Relaxed structures from a DFT study of these cases:
- an O vacancy with added H near the interface of amorphous Al2O3 on β-Ga2O3(-201)
- an O vacancy near the interface of amorphous Al2O3 on β-Ga2O3(-201)

They can include metastable forms and reference structures, such as a clean host or a free molecule. Learned potentials proposed many of the starting structures, and made any amorphous part.

A periodic cell (Al48Ga60HO161, charge +1), relaxed in r2SCAN:
270
Lattice="10.5862 0 0 0.3246 10.5813 0 0 0 25.3893" pbc="T T T"
Al 0.462 9.929 0.037
Ga 5.971 8.675 0.129
Ga 3.679 6.648 0.228
Ga 7.831 0.14 0.433
Ga 9.88 2.246 0.357
Ga 1.692 4.228 0.448
O 3.382 4.846 0.821
O 5.449 6.937 0.783
O 7.608 9.067 1.032
O 0.986 2.664 1.086
O 0.403 5.509 1.073
O 4.76 9.946 1.102
O 9.592 0.464 1.183
O 3.881 1.905 1.243
O 6.206 4.015 1.163
O 8.39 6.13 1.165
O 6.652 1.428 1.265
O 2.609 7.689 1.283
O 10.489 8.487 1.312
O 1.848 10.425 1.317
O 8.809 3.384 1.403
Ga 6.458 5.879 2.025
Ga 4.342 3.756 2.093
Ga 2.079 1.596 2.236
Ga 1.041 7.181 2.249
Ga 8.693 8.018 2.19
Ga 3.213 9.27 2.171
Ga 5.068 0.787 2.424
Ga 7.271 2.894 2.488
Ga 9.382 4.942 2.482
Ga 10.845 10.107 2.636
O 4.94 5.305 3.13
O 2.764 3.206 3.166
O 7.122 7.355 3.157
O 3.318 0.379 3.301
O 5.506 2.521 3.337
O 9.897 6.711 3.261
O 7.668 4.633 3.36
O 2.075 6.026 3.429
O 4.289 8.183 3.418
O 1.492 8.827 3.41
O 0.631 1.072 3.493
O 9.26 9.442 3.458
O 6.458 10.25 3.509
O 8.329 1.761 3.6
O 10.523 3.923 3.57
Ga 3.786 6.492 3.959
Ga 5.989 8.53 4.017
Ga 1.661 4.354 4.073
Ga 7.796 0.097 4.159
Ga 10.012 2.26 4.154
Ga 9.756 6.884 5.133
Ga 3.194 0.524 5.157
Ga 5.38 2.65 5.196
Ga 7.562 4.77 5.209
Ga 1.383 8.956 5.25
O 4.896 0.961 5.721
O 9.267 5.21 5.731
O 0.85 7.281 5.746
O 7.076 3.084 5.755
O 3.068 9.436 5.755
O 4.226 3.845 5.94
O 1.495 4.49 5.938
O 6.411 5.965 5.944
O 3.668 6.608 5.867
O 8.61 8.058 5.949
O 5.864 8.712 5.9
O 7.688 0.262 5.999
O 2.064 1.72 5.967
O 9.872 2.393 6.002
O 10.795 10.169 5.984
Ga 4.855 5.385 6.939
Ga 4.102 8.354 6.938
Ga 0.505 1.139 6.984
Ga 8.108 2.031 7.014
Ga 2.682 3.257 6.972
Ga 10.292 4.147 6.988
Ga 1.903 6.236 6.955
Ga 7.056 7.492 6.955
Ga 9.234 9.591 6.984
Ga 6.257 10.486 6.972
O 9.318 0.78 8.007
O 6.55 1.447 8.011
O 0.922 2.906 7.996
O 8.735 3.575 8.022
O 3.111 5.028 7.986
O 0.354 5.662 8.011
O 5.282 7.128 7.973
O 2.532 7.782 7.96
O 7.461 9.232 7.99
O 4.72 9.893 7.983
O 1.54 0.074 8.222
O 3.723 2.201 8.212
O 5.891 4.331 8.218
O 8.082 6.432 8.222
O 10.267 8.531 8.226
Ga 3.242 0.512 8.75
Ga 5.407 2.652 8.784
Ga 7.578 4.767 8.802
Ga 9.78 6.852 8.788
Ga 1.383 8.966 8.761
Ga 0.792 3.055 9.849
Ga 2.983 5.162 9.847
Ga 5.174 7.261 9.831
Ga 7.349 9.369 9.846
Ga 9.197 0.918 9.857
O 0.302 1.374 10.42
O 2.489 3.485 10.416
O 4.669 5.603 10.447
O 6.857 7.697 10.436
O 9.033 9.821 10.429
O 5.866 0.005 10.598
O 3.122 0.653 10.616
O 8.042 2.122 10.636
O 10.215 4.246 10.632
O 4.007 8.45 10.604
O 1.251 9.103 10.626
O 5.298 2.788 10.654
O 7.47 4.904 10.677
O 1.824 6.347 10.651
O 9.661 6.996 10.661
Ga 1.355 0.289 11.615
Ga 6.483 1.536 11.63
Ga 2.45 7.887 11.632
Ga 4.64 10.001 11.594
Ga 3.537 2.422 11.653
Ga 8.67 3.664 11.651
Ga 5.703 4.539 11.7
Ga 0.259 5.774 11.67
Ga 7.893 6.637 11.705
Ga 10.083 8.743 11.658
O 1.996 1.811 12.644
O 10.711 10.291 12.636
O 4.74 1.188 12.703
O 6.933 3.314 12.742
O 4.141 3.964 12.683
O 6.327 6.075 12.73
O 8.53 8.174 12.68
O 2.878 9.621 12.65
O 7.513 0.47 12.846
O 9.115 5.419 12.782
O 0.681 7.541 12.771
O 5.678 8.946 12.818
O 9.705 2.601 12.854
O 1.288 4.692 12.853
O 3.445 6.866 12.93
Ga 9.22 0.91 13.339
Ga 0.828 3.005 13.377
Ga 2.961 5.167 13.425
Ga 5.143 7.305 13.404
Ga 7.367 9.367 13.392
Al 2.795 9.741 14.413
Al 4.674 1.223 14.498
Al 6.9 3.385 14.526
Al 9.158 5.484 14.594
Al 0.563 7.651 14.577
O 4.448 10.172 14.934
O 6.298 1.776 15.013
O 1.298 0.244 15.145
O 8.543 3.878 15.116
O 0.198 5.984 15.116
O 2.167 8.245 15.138
O 9.084 0.985 15.189
O 0.749 2.913 15.212
O 2.89 5.071 15.242
O 7.263 9.5 15.242
O 5.706 4.546 15.273
O 5.321 7.417 15.265
O 3.535 2.318 15.351
O 8.033 6.637 15.378
O 9.99 8.761 15.389
Al 6.409 6.144 15.84
Al 1.866 1.715 16.003
Al 7.314 0.646 16.085
Al 4.043 3.911 16.065
Al 5.557 9.084 16.145
Al 10.534 10.355 16.144
Al 9.67 2.727 16.206
Al 1.372 5.177 16.428
Al 8.475 8.322 16.446
Al 2.352 8.315 16.935
O 5.641 0.145 17.06
O 0.107 1.367 17.119
O 7.975 2.233 17.082
O 10.507 4.169 17.177
O 3.955 9.048 17.243
O 8.715 10.182 17.231
O 1.536 6.786 17.337
O 6.736 8.103 17.324
O 2.684 4.178 17.401
O 2.605 1.038 17.545
O 6.777 5.442 17.534
O 1.045 9.448 17.454
O 5.109 3.495 17.681
O 9.335 7.243 17.713
Al 4.085 0.129 17.917
Al 6.848 3.141 18.088
H 6.055 5.614 18.167
Al 1.074 0.425 18.291
Al 8.367 5.923 18.419
Al 3.788 4.085 18.73
Al 0.379 7.466 18.693
Al 7.814 0.443 18.823
Al 10.161 4.158 18.902
Al 6.638 8.248 19.107
O 6.599 1.796 19.21
O 4.269 5.564 19.574
O 10.752 5.78 19.552
O 2.121 7.909 19.62
O 4.34 0.424 19.673
O 7.486 6.76 19.717
O 4.934 8.325 19.694
O 7.566 9.578 19.723
O 9.143 0.673 19.889
O 0.407 2.912 19.86
O 10.317 8.591 19.937
O 1.165 0.182 19.962
O 3.451 2.934 20.007
Al 3.624 7.157 20.084
Al 5.165 2.017 20.316
Al 1.891 3.079 20.823
Al 4.408 9.683 20.801
Al 10.511 1.272 20.913
O 5.808 3.681 20.936
Al 1.239 9.106 20.875
Al 9.07 9.586 20.901
Al 5.046 5.272 21.335
Al 0.337 5.833 21.309
Al 7.993 6.489 21.412
O 1.673 4.669 21.67
O 9.244 5.221 21.811
O 4.09 6.822 21.763
O 2.917 9.416 21.777
O 8.652 8.019 21.939
O 10.6 10.237 21.931
O 5.375 1.448 21.997
O 1.546 1.829 21.956
O 0.911 7.334 22.01
O 6.411 6.217 22.075
O 5.556 9.287 22.07
O 9.478 2.199 22.235
O 8.14 10.541 22.318
O 4.295 4.382 22.748
Al 6.157 0.039 22.757
Al 5.607 3.109 22.781
Al 5.482 7.622 22.831
Al 8.891 3.725 22.903
Al 9.252 0.642 23.232
Al 2.657 4.748 23.176
O 7.189 3.69 23.485
Al 3.1 9.402 23.573
Al 1.731 1.712 23.683
Al 0.984 7.362 23.747
Al 8.628 8.274 23.697
O 6.915 7.945 23.992
O 3.051 0.525 24.101
O 2.064 3.398 24.152
O 2.203 6.124 24.213
O 9.869 7.024 24.243
O 4.263 8.138 24.173
O 1.524 8.946 24.27
O 0.232 1.022 24.362
O 5.274 2.405 24.42
O 9.754 4.142 24.404
O 9.411 9.717 24.408
O 6.188 10.478 24.504
O 8.257 1.66 24.679
Al 4.485 0.958 25.155
Al 6.823 2.871 25.162
Al 9.585 5.644 25.306

A periodic cell (Al48Ga60HO161, charge +1), relaxed in r2SCAN:
270
Lattice="10.5862 0 0 0.3246 10.5813 0 0 0 25.3893" pbc="T T T"
Al 0.462 9.937 0.041
Ga 5.968 8.676 0.112
Ga 3.675 6.647 0.242
Ga 7.821 0.143 0.421
Ga 9.876 2.24 0.368
Ga 1.681 4.223 0.492
O 3.374 4.848 0.834
O 5.449 6.935 0.769
O 7.607 9.064 1.015
O 0.97 2.661 1.114
O 0.399 5.52 1.079
O 4.767 9.954 1.1
O 9.585 0.461 1.181
O 3.884 1.911 1.247
O 6.199 4.023 1.172
O 8.39 6.136 1.161
O 6.653 1.433 1.266
O 2.607 7.696 1.287
O 10.488 8.489 1.307
O 1.847 10.429 1.323
O 8.788 3.386 1.386
Ga 6.45 5.881 2.025
Ga 4.341 3.756 2.1
Ga 2.078 1.592 2.248
Ga 8.687 8.021 2.184
Ga 3.216 9.274 2.171
Ga 1.038 7.188 2.258
Ga 5.068 0.788 2.428
Ga 7.266 2.895 2.497
Ga 9.374 4.946 2.479
Ga 10.84 10.107 2.64
O 4.936 5.31 3.132
O 7.116 7.357 3.149
O 2.758 3.208 3.168
O 3.317 0.378 3.304
O 5.504 2.52 3.342
O 9.891 6.713 3.261
O 7.667 4.633 3.362
O 2.072 6.025 3.429
O 4.288 8.182 3.416
O 1.487 8.826 3.413
O 0.627 1.068 3.499
O 9.253 9.441 3.452
O 6.458 10.247 3.507
O 8.33 1.759 3.597
O 10.517 3.923 3.563
Ga 3.782 6.493 3.965
Ga 5.986 8.529 4.019
Ga 1.653 4.355 4.076
Ga 7.794 0.096 4.161
Ga 10.01 2.26 4.158
Ga 9.752 6.879 5.135
Ga 3.193 0.517 5.163
Ga 5.377 2.644 5.203
Ga 7.561 4.765 5.214
Ga 1.38 8.95 5.256
O 4.895 0.953 5.72
O 9.266 5.203 5.731
O 0.848 7.273 5.744
O 7.076 3.077 5.754
O 3.067 9.427 5.754
O 4.221 3.839 5.941
O 1.49 4.484 5.939
O 6.407 5.959 5.944
O 3.665 6.603 5.869
O 8.605 8.053 5.948
O 5.862 8.705 5.901
O 7.686 0.256 6
O 2.06 1.713 5.966
O 9.87 2.387 6.003
O 10.791 10.163 5.984
Ga 4.852 5.379 6.942
Ga 4.099 8.347 6.944
Ga 0.503 1.131 6.988
Ga 8.105 2.023 7.018
Ga 2.678 3.249 6.975
Ga 10.288 4.14 6.991
Ga 1.898 6.229 6.959
Ga 7.052 7.485 6.958
Ga 9.232 9.584 6.987
Ga 6.255 10.478 6.976
O 9.315 0.772 8.008
O 6.547 1.438 8.012
O 0.918 2.897 7.997
O 8.732 3.566 8.021
O 3.106 5.019 7.986
O 0.35 5.654 8.012
O 5.278 7.119 7.976
O 2.527 7.774 7.96
O 7.459 9.224 7.992
O 4.717 9.886 7.984
O 1.539 0.063 8.221
O 3.721 2.19 8.21
O 5.89 4.319 8.213
O 8.081 6.422 8.219
O 10.266 8.521 8.225
Ga 3.24 0.503 8.758
Ga 5.403 2.643 8.786
Ga 7.575 4.758 8.802
Ga 9.776 6.844 8.79
Ga 1.381 8.957 8.768
Ga 2.978 5.148 9.849
Ga 5.171 7.247 9.839
Ga 7.346 9.354 9.849
Ga 9.192 0.904 9.86
Ga 0.786 3.042 9.851
O 0.3 1.358 10.415
O 2.485 3.47 10.413
O 4.666 5.584 10.44
O 6.856 7.681 10.434
O 9.031 9.806 10.429
O 3.122 0.638 10.621
O 8.034 2.104 10.636
O 10.208 4.234 10.628
O 4.002 8.437 10.603
O 1.251 9.089 10.63
O 6.186 10.561 10.614
O 5.292 2.77 10.654
O 7.467 4.887 10.673
O 1.823 6.334 10.656
O 9.659 6.984 10.661
Ga 1.351 0.275 11.616
Ga 6.476 1.52 11.636
Ga 8.662 3.65 11.649
Ga 2.455 7.869 11.643
Ga 4.637 9.973 11.611
Ga 3.529 2.405 11.653
Ga 5.696 4.523 11.699
Ga 0.253 5.761 11.67
Ga 7.887 6.622 11.707
Ga 10.082 8.729 11.66
O 1.986 1.799 12.643
O 10.705 10.278 12.635
O 4.734 1.171 12.708
O 6.922 3.294 12.739
O 4.132 3.947 12.679
O 6.328 6.05 12.717
O 8.528 8.159 12.68
O 2.877 9.611 12.653
O 9.699 2.583 12.843
O 1.281 4.678 12.849
O 9.11 5.407 12.782
O 0.685 7.53 12.771
O 5.663 8.903 12.844
O 7.502 0.451 12.854
O 3.459 6.849 12.938
Ga 9.212 0.897 13.337
Ga 0.816 2.994 13.378
Ga 2.953 5.153 13.421
Ga 7.355 9.344 13.39
Ga 5.159 7.249 13.467
Al 2.791 9.742 14.413
Al 4.662 1.224 14.499
Al 6.879 3.39 14.524
Al 9.141 5.477 14.596
Al 0.567 7.644 14.575
O 4.446 10.168 14.944
O 6.285 1.771 15.029
O 1.288 0.24 15.143
O 8.534 3.861 15.105
O 0.185 5.983 15.114
O 2.17 8.245 15.135
O 9.071 0.974 15.183
O 0.726 2.909 15.211
O 2.863 5.067 15.236
O 7.257 9.475 15.244
O 3.508 2.317 15.334
O 5.687 4.538 15.277
O 5.336 7.354 15.317
O 8.035 6.632 15.406
O 9.994 8.749 15.39
Al 1.849 1.715 15.993
Al 6.441 6.082 16.013
Al 7.322 0.626 16.067
Al 4.011 3.914 16.06
Al 5.546 9.051 16.127
Al 9.658 2.734 16.217
Al 10.513 10.351 16.155
Al 1.356 5.194 16.429
Al 8.489 8.29 16.427
Al 2.35 8.329 16.932
O 5.665 0.093 17.087
O 0.101 1.374 17.119
O 7.972 2.213 17.112
O 10.489 4.192 17.18
O 3.958 9.051 17.248
O 8.728 10.178 17.217
O 1.526 6.811 17.331
O 6.73 8.013 17.304
O 2.626 4.214 17.414
O 2.604 1.044 17.534
O 6.987 5.131 17.51
O 1.046 9.461 17.455
O 5 3.478 17.621
O 9.332 7.247 17.755
Al 4.088 0.146 17.906
Al 6.77 3.284 17.932
Al 1.077 0.438 18.284
Al 8.442 5.796 18.28
Al 3.761 4.135 18.716
Al 0.401 7.476 18.708
Al 7.817 0.588 18.766
Al 10.226 4.209 18.941
Al 6.592 8.382 19.024
O 6.584 1.946 19.158
O 4.239 5.586 19.627
O 0.335 5.798 19.579
H 6.606 6.107 19.605
O 2.138 7.97 19.621
O 4.359 0.461 19.661
O 7.37 6.716 19.66
O 4.94 8.361 19.7
O 7.575 9.644 19.661
O 9.136 0.725 19.877
O 0.447 2.931 19.883
O 10.321 8.617 19.932
O 1.167 0.213 19.958
O 3.472 2.977 20.013
Al 3.619 7.195 20.098
Al 5.186 2.085 20.3
Al 1.924 3.095 20.848
Al 4.405 9.739 20.802
Al 10.522 1.312 20.903
Al 1.243 9.143 20.873
Al 9.073 9.645 20.851
O 5.801 3.738 20.986
Al 0.395 5.849 21.327
Al 4.977 5.287 21.385
Al 8.027 6.47 21.464
O 1.699 4.671 21.725
O 9.283 5.239 21.829
O 4.082 6.868 21.785
O 2.921 9.456 21.783
O 8.64 8.032 21.887
O 10.601 10.266 21.915
O 5.4 1.485 21.982
O 1.57 1.841 21.973
O 6.402 6.249 22.011
O 0.929 7.365 22.02
O 5.561 9.326 22.059
O 9.49 2.216 22.238
O 8.148 10.547 22.305
Al 6.166 0.074 22.749
Al 5.625 3.138 22.795
O 4.3 4.415 22.819
Al 5.483 7.663 22.815
Al 8.912 3.733 22.92
Al 9.264 0.653 23.224
Al 2.654 4.746 23.239
O 7.209 3.724 23.501
Al 3.11 9.425 23.578
Al 1.74 1.719 23.699
Al 8.633 8.302 23.66
Al 0.993 7.385 23.756
O 6.926 7.948 23.963
O 3.067 0.543 24.112
O 2.062 3.396 24.197
O 2.21 6.15 24.234
O 9.867 7.043 24.225
O 4.284 8.176 24.174
O 1.534 8.967 24.275
O 0.237 1.029 24.368
O 5.301 2.413 24.424
O 9.774 4.162 24.41
O 9.419 9.728 24.392
O 6.208 10.489 24.499
O 8.262 1.666 24.672
Al 4.504 0.97 25.163
Al 6.844 2.889 25.177
Al 9.59 5.668 25.302

A periodic cell (Al48Ga60HO161, charge +3), relaxed in HSE06:
270
Lattice="10.5862 0 0 0.3246 10.5813 0 0 0 25.3893" pbc="T T T"
Al 0.437 9.937 0.04
Ga 5.945 8.683 0.112
Ga 3.655 6.655 0.24
Ga 7.804 0.154 0.425
Ga 9.858 2.236 0.39
Ga 1.664 4.235 0.471
O 3.356 4.856 0.813
O 5.425 6.948 0.763
O 7.595 9.067 0.995
O 0.973 2.66 1.08
O 0.386 5.523 1.074
O 4.752 9.962 1.097
O 9.565 0.467 1.179
O 3.875 1.917 1.245
O 6.193 4.027 1.161
O 8.379 6.146 1.17
O 6.637 1.444 1.253
O 2.592 7.704 1.285
O 10.471 8.5 1.309
O 1.826 10.432 1.321
O 8.795 3.399 1.398
Ga 6.435 5.897 2.012
Ga 4.325 3.767 2.087
Ga 2.063 1.603 2.244
Ga 8.671 8.033 2.183
Ga 3.201 9.284 2.161
Ga 1.024 7.198 2.252
Ga 5.054 0.801 2.421
Ga 7.256 2.91 2.482
Ga 9.364 4.957 2.48
Ga 10.829 10.112 2.636
O 4.921 5.321 3.113
O 7.097 7.372 3.138
O 2.744 3.221 3.154
O 3.305 0.388 3.3
O 5.497 2.528 3.338
O 9.885 6.721 3.264
O 7.659 4.639 3.364
O 2.06 6.04 3.438
O 4.27 8.195 3.423
O 1.472 8.834 3.411
O 9.236 9.458 3.444
O 0.607 1.083 3.486
O 6.442 10.263 3.509
O 8.311 1.778 3.604
O 10.506 3.936 3.573
Ga 3.772 6.502 3.953
Ga 5.972 8.543 4.006
Ga 1.644 4.366 4.067
Ga 7.78 0.112 4.15
Ga 9.995 2.272 4.15
Ga 9.767 6.869 5.131
Ga 3.204 0.505 5.155
Ga 5.389 2.637 5.193
Ga 7.572 4.758 5.208
Ga 1.392 8.94 5.246
O 4.896 0.956 5.731
O 9.27 5.204 5.746
O 7.076 3.081 5.771
O 0.853 7.274 5.761
O 3.069 9.425 5.768
O 1.503 4.477 5.943
O 3.674 6.595 5.874
O 5.868 8.699 5.902
O 7.693 0.253 5.999
O 2.081 1.693 5.985
O 9.882 2.382 6.006
O 4.242 3.823 5.968
O 6.427 5.943 5.97
O 8.627 8.039 5.962
O 10.811 10.148 5.996
Ga 4.861 5.375 6.933
Ga 7.063 7.484 6.941
Ga 4.107 8.341 6.942
Ga 0.515 1.12 6.969
Ga 8.114 2.019 7.012
Ga 2.689 3.239 6.961
Ga 10.302 4.135 6.987
Ga 1.91 6.224 6.956
Ga 9.243 9.578 6.965
Ga 6.261 10.476 6.97
O 9.327 0.764 8.002
O 6.553 1.438 8.018
O 0.935 2.892 8.003
O 8.744 3.562 8.026
O 3.114 5.017 8.001
O 0.362 5.651 8.023
O 5.284 7.117 7.986
O 2.538 7.766 7.978
O 7.468 9.223 7.988
O 4.724 9.883 7.992
O 1.535 0.068 8.25
O 3.712 2.201 8.249
O 5.883 4.332 8.249
O 8.08 6.437 8.242
O 10.264 8.535 8.251
Ga 3.243 0.501 8.745
Ga 5.407 2.644 8.771
Ga 7.584 4.761 8.77
Ga 9.785 6.847 8.768
Ga 1.388 8.954 8.758
Ga 9.237 0.864 9.836
Ga 0.838 3.009 9.841
Ga 3.015 5.131 9.845
Ga 5.197 7.228 9.832
Ga 7.376 9.337 9.828
O 0.319 1.347 10.445
O 2.507 3.477 10.476
O 4.682 5.583 10.493
O 6.87 7.681 10.457
O 9.042 9.794 10.464
O 3.136 0.623 10.631
O 8.086 2.057 10.641
O 1.272 9.061 10.644
O 6.223 10.533 10.627
O 5.314 2.763 10.667
O 10.284 4.2 10.663
O 7.514 4.871 10.665
O 1.89 6.293 10.748
O 9.694 6.968 10.666
O 4.045 8.398 10.662
Ga 1.373 0.261 11.613
Ga 6.514 1.491 11.596
Ga 8.716 3.604 11.585
Ga 4.669 9.958 11.597
Ga 3.556 2.382 11.657
Ga 5.743 4.503 11.683
Ga 0.297 5.739 11.659
Ga 7.92 6.614 11.67
Ga 2.485 7.867 11.665
Ga 10.107 8.708 11.655
O 4.75 1.141 12.684
O 2.01 1.793 12.688
O 6.98 3.264 12.69
O 9.168 5.394 12.748
O 6.382 6.029 12.73
O 8.557 8.123 12.725
O 2.884 9.604 12.659
O 10.731 10.253 12.668
O 4.185 3.926 12.765
O 0.684 7.523 12.813
O 7.52 0.456 12.889
O 9.739 2.578 12.868
O 5.695 8.911 12.882
O 1.289 4.698 12.983
O 3.479 6.863 13.043
Ga 9.239 0.887 13.324
Ga 0.845 2.978 13.435
Ga 2.992 5.155 13.407
Ga 5.218 7.244 13.449
Ga 7.395 9.339 13.398
Al 4.664 1.153 14.448
Al 6.985 3.312 14.438
Al 2.772 9.766 14.399
Al 9.265 5.365 14.486
Al 0.519 7.724 14.582
O 4.432 10.133 14.94
O 6.251 1.775 14.992
O 8.612 3.794 15.031
O 1.279 0.299 15.141
O 9.082 1.002 15.2
O 5.841 4.492 15.208
O 0.229 6.004 15.185
O 2.119 8.302 15.163
O 3.521 2.287 15.281
O 0.732 3.03 15.327
O 5.447 7.316 15.327
O 7.278 9.482 15.277
O 3.028 5.028 15.357
O 9.963 8.802 15.454
O 8.188 6.334 15.602
Al 4.272 3.818 15.768
Al 1.846 1.755 16
Al 6.457 6.023 16.03
Al 7.256 0.662 16.098
Al 10.562 10.42 16.141
Al 9.536 2.668 16.221
Al 5.562 9.052 16.154
Al 1.568 5.424 16.325
Al 8.486 8.539 16.599
O 5.626 0.143 17.046
O 7.832 2.259 17.027
Al 2.336 8.452 16.954
O 0.07 1.458 17.145
O 3.962 9.085 17.246
Al 8.761 5.682 17.257
O 1.566 6.907 17.327
O 6.778 8.064 17.347
O 8.681 10.264 17.275
O 9.85 4.279 17.382
O 2.588 1.107 17.537
O 4.784 3.665 17.492
O 7.107 5.032 17.516
O 1.041 9.572 17.452
O 9.385 7.268 17.736
Al 6.603 3.294 17.847
O 1.989 4.328 17.782
Al 4.072 0.166 17.915
Al 1.046 0.531 18.327
Al 0.431 4.221 18.713
Al 3.563 4.196 18.69
Al 7.731 0.603 18.848
Al 0.432 7.505 18.777
O 6.464 1.999 19.073
Al 6.588 8.307 19.127
H 8.457 7.138 19.169
O 0.236 5.788 19.538
O 4.079 5.6 19.591
O 2.081 7.984 19.611
O 4.32 0.468 19.656
O 7.651 6.924 19.697
O 4.898 8.358 19.696
O 7.505 9.684 19.688
O 0.558 2.902 19.823
O 9.09 0.781 19.885
O 3.435 2.973 19.946
O 10.268 8.638 19.929
O 1.124 0.22 19.976
Al 3.567 7.217 20.123
Al 5.123 2.118 20.305
Al 4.388 9.743 20.808
Al 10.488 1.311 20.938
Al 1.956 3.052 20.912
O 5.764 3.742 20.944
Al 1.194 9.164 20.901
Al 9.02 9.664 20.914
Al 4.985 5.312 21.322
Al 0.321 5.809 21.322
Al 8.014 6.546 21.432
O 1.659 4.657 21.689
O 9.222 5.248 21.779
O 4.059 6.866 21.775
O 2.893 9.442 21.767
O 6.381 6.301 21.937
O 10.559 10.277 21.915
O 5.353 1.498 21.961
O 1.547 1.809 21.996
O 0.883 7.331 21.986
O 8.64 8.089 21.952
O 5.544 9.34 22.052
O 9.484 2.246 22.231
O 7.788 0.041 22.297
O 4.263 4.419 22.747
Al 6.132 0.098 22.753
Al 5.587 3.153 22.779
Al 5.463 7.672 22.809
Al 8.871 3.758 22.913
Al 2.635 4.773 23.211
Al 9.223 0.69 23.25
O 7.168 3.724 23.476
Al 3.084 9.427 23.578
Al 1.714 1.727 23.733
Al 0.961 7.385 23.733
Al 8.604 8.3 23.717
O 6.89 7.944 23.965
O 3.039 0.544 24.113
O 2.038 3.42 24.165
O 2.188 6.164 24.208
O 9.849 7.054 24.235
O 4.257 8.181 24.158
O 1.496 8.971 24.247
O 0.204 1.036 24.369
O 5.268 2.417 24.403
O 9.733 4.199 24.385
O 9.381 9.752 24.394
O 6.178 10.497 24.492
O 8.246 1.69 24.673
Al 4.482 0.973 25.162
Al 6.809 2.89 25.16
Al 9.572 5.676 25.308
